Computed values

r2SCAN predicts that a nearest-neighbor Ga(Zr)–Ta(Zr) pair in monoclinic ZrO2 has a metastable transition level above valence band (-1/-2) of 4.36 eV.
r2SCAN predicts that In on Hf's site next to interstitial F in monoclinic HfO2 (P21/c) (remark: In_Hf–F_i(0) can rearrange into a lower defect; the host may rearrange around In_Hf–F_i(0); In_Hf–F_i can rearrange into a lower defect) has a metastable transition level above valence band (0/-1) of 0.96 eV.